Calculated properties

At the PET-OMAD-S (machine-learned potential) level, MgSc2O4 (space group Imma) shows a lowest optical phonon frequency at Γ (imaginary shown as negative) of 165.0 cm-1, a lattice thermal conductivity (κxx + κyy + κzz)/3 at room temperature of 15.72 W/m·K and a κl,avg (300 K, no isotope scattering) of 15.81 W/m·K. According to GGA-PBEsol, Fe7Pd (space group R-3m) has a lowest optical phonon frequency at Γ (imaginary shown as negative) of 135.3 cm-1. According to rVV10, Zr4P2Se3S (space group Pm) (-0.75% uniaxial strain along [100]) has a lowest optical phonon frequency at Γ (imaginary shown as negative) of 86.33 cm-1. According to r2SCAN meta-GGA, Be2Zn3Se5 (space group R3m) has a lowest optical phonon frequency at Γ (imaginary shown as negative) of 42.59 cm-1, a lattice thermal conductivity (κxx + κyy + κzz)/3 at room temperature of 14.51 W/m·K, a phonon thermal conductivity κph in the plane normal to c at room temperature of 16.37 W/m·K and a κl,avg (300 K, no isotope scattering) of 15.35 W/m·K. At the HSE06 hybrid DFT level, Hf4PtPd (space group P4/mmm) shows a lowest optical phonon frequency at Γ (imaginary shown as negative) of 54.90 cm-1. At the GGA-PBEsol level, TaZnAl2 (space group P4/mmm) shows a lowest optical phonon frequency at Γ (imaginary shown as negative) of 138.0 cm-1, a basal-plane ρe-ph at room temperature of 13.54 μΩ-cm, an e-ph resistivity at room temperature (I ∥ c) of 12.44 μΩ-cm, an e-ph coupling constant of 0.407 and an electron mean free path λ (300 K) of 8.558 nm. According to PET-OMat-S+D3(BJ) (machine-learned potential), HfZrS3Se (space group Pm) (+2% uniaxial strain along [001], other dimensions held) has a lowest optical phonon frequency at Γ (imaginary shown as negative) of 63.18 cm-1. At the PET-OMat-S (machine-learned potential) level, CeAgGe (space group P63mc) shows a lowest optical phonon frequency at Γ (imaginary shown as negative) of 59.54 cm-1. At the HSE06 hybrid DFT level, MgPt2Ga (space group I4/mmm) shows a lowest optical phonon frequency at Γ (imaginary shown as negative) of 63.78 cm-1. According to GGA-PBEsol, ordered In0.5Ga0.5P (space group P3m1) has a lowest optical phonon frequency at Γ (imaginary shown as negative) of 60.57 cm-1, a lattice thermal conductivity (κxx + κyy + κzz)/3 at room temperature of 40.86 W/m·K, a phonon thermal conductivity κph in the plane normal to c at room temperature of 42.49 W/m·K, a κL along the c axis at room temperature of 37.60 W/m·K and a κl,avg (300 K, no isotope scattering) of 41.99 W/m·K. According to PET-OMat-S+D3(BJ) (machine-learned potential), Ba3HfZrTiO9 (space group P3m1) (-1% biaxial strain in the (0001) plane) has a lowest optical phonon frequency at Γ (imaginary shown as negative) of 90.96 cm-1. According to SevenNet-l3i5 (machine-learned potential), Y4ZrNbZn6 (space group C2/m) has a lowest optical phonon frequency at Γ (imaginary shown as negative) of 60.81 cm-1. According to GGA-PBEsol, Ag2CdGeS2Te2 (space group Fmm2) has a lowest optical phonon frequency at Γ (imaginary shown as negative) of 18.38 cm-1. According to GGA-PBEsol, C15 NbCr2 (+1% biaxial strain in the (001) plane) has a lowest optical phonon frequency at Γ (imaginary shown as negative) of 190.3 cm-1. According to PET-OMat-S (machine-learned potential), Ti3Co2Cu (space group P4/mmm) (-3% biaxial strain in the (001) plane) has a lowest optical phonon frequency at Γ (imaginary shown as negative) of 89.07 cm-1. At the GGA-PBEsol level, HgZrPd (space group P4/nmm) shows a lowest optical phonon frequency at Γ (imaginary shown as negative) of 60.07 cm-1. According to HSE12, KNa2As (space group Fm-3m) has a lowest optical phonon frequency at Γ (imaginary shown as negative) of 102.9 cm-1. At the r2SCAN meta-GGA level, Ag2Ga2S3Te (space group C2) (+3% biaxial strain in the (001) plane) shows a lowest optical phonon frequency at Γ (imaginary shown as negative) of 33.90 cm-1. According to GGA-PBEsol, Ga3Al3N2As4 (space group P3m1) has a lowest optical phonon frequency at Γ (imaginary shown as negative) of 42.31 cm-1. At the PET-OMat-S+D3(BJ) (machine-learned potential) level, scandium iodide (space group R-3) (+1.5% biaxial strain in the (0001) plane) shows a lowest optical phonon frequency at Γ (imaginary shown as negative) of 41.34 cm-1. At the GGA-PBEsol level, ReB (space group Pnma) shows a lowest optical phonon frequency at Γ (imaginary shown as negative) of 88.77 cm-1. According to GGA-PBEsol, molybdenum phosphide (space group P-6m2) (+2% biaxial strain in the (11-20) plane) has a lowest optical phonon frequency at Γ (imaginary shown as negative) of 387.4 cm-1, an e-ph coupling constant of 0.288 and an electron mean free path λ (300 K) of 10.06 nm. At the r2SCAN meta-GGA level, CsAuCdSe2 (space group Cmme) shows a lowest optical phonon frequency at Γ (imaginary shown as negative) of 31.32 cm-1, a mean high-frequency relative permittivity of 5.116 and a long-wavelength index of refraction (isotropic average) of 2.262. According to GGA-PBEsol, RbCdSbBr3Cl3 (space group P1) (+0.8% uniaxial strain along [100]) has a lowest optical phonon frequency at Γ (imaginary shown as negative) of 24.28 cm-1, a mean high-frequency relative permittivity of 3.477 and a long-wavelength index of refraction (isotropic average) of 1.865.